First-principles data

According to DFT-r2SCAN, the SnIn6Ba2 (10-10) surface [P-3m1, no. 164] (11.7 Å thick film) (remark: doubtful) has a DOS within ~0.2 eV of EF of 0.490 states/eV per atom.
At the PET-MAD-S 1.6 (machine-learned potential) level, the (110) surface of Ir3Pt [P4/mmm] (5.8 Å film) shows a surface energy per unit area of 2.68 J/m^2.
According to N12, a neutral O interstitial in Pd2CuAl3 [P-3m1] (36-atom cell, from the pure elements) (remark: doubtful: it includes the strain energy of another functional's geometry) has a defect formation enthalpy ΔHf of -1.21 eV.
At the DFT-r2SCAN level, CuTlF3 [I4/mcm, no. 140] shows a DOS within ~0.2 eV of EF of 0.253 states/eV per atom.
At the SevenNet-l3i5+D3(BJ) (machine-learned potential) level, LaAlTaNbO8 [P2] shows a ΔEf of -2.92 eV atom⁻¹.
At the DFT-r2SCAN level, the Sr2Sb2Te (1 0 1) surface [I4/mmm, no. 139] (4.2 Å thick film) shows a conduction band minimum below the vacuum level of 2.76 eV.
At the HISS level, a neutral missing oxygen atom (site 2 of 3) in Ti2LaBaO6 [P4/mmm, no. 123] (30 atoms/cell) shows a DOS within ~0.4 eV of EF of 0.272 states/eV per atom.
According to optB88-vdW, the (110) surface of WP2 [C2/m] (8.7 Å film) has a DOS within ~0.2 eV of EF of 0.487 states/eV per atom.
At the DFT-HSE06 level, the Au2Pd6Pt (0 0 1) surface [C2/m, no. 12] (15.8 Å thick film) shows a calculated band-gap energy of 0.00 eV.
According to PET-OMAD-S (machine-learned potential), a neutral Sn vacancy (site 2 of 5) in Sn5Ge3Si4 [Pm] (24-atom cell, from the pure elements) has a defect formation enthalpy ΔHf of 1.48 eV.
According to DFT-r2SCAN, an indium-on-molybdenum substitution in Chevrel-phase Mo3S4 (1-in-12 replacement) has a cell length a of 9.409 angstrom, a lattice parameter c of 10.93 angstrom, a mean dopant-site bond length (CN = 10) of 2.876 angstrom and a per-atom volume change ΔV/V0 of 4.302 %.
According to DFT-HSE06, P substituting for S (site 2 of 4) in SnBi4S7 [P-3m1] (1 in 21) (remark: doubtful: it includes the strain energy of another functional's geometry) has a substitution energy of 1.55 eV.